DFT results

Task: estimate the r²SCAN result for a regular Si-Si bond with added 2 Cl near the interface of nitrided SiO2 on Si(001) (1.2 Å into the Si from interface 1) (remark: one site in one model; the defect moves or rebonds away from this site; not checked against measurements).
Answer: binding energy against dissociation into 2 free Cl atoms (positive = bound), with charge 0 conserved 3.63 eV, Eb(2 Cl), free-atom reference, positive if bound, EF at EV(Si) 3.63 eV, energy gained on binding 2 isolated chlorine atoms, Fermi level at mid-gap of Si 3.63 eV and energy released on binding 2 free Cl atoms, EF = E_CBM of Si 3.63 eV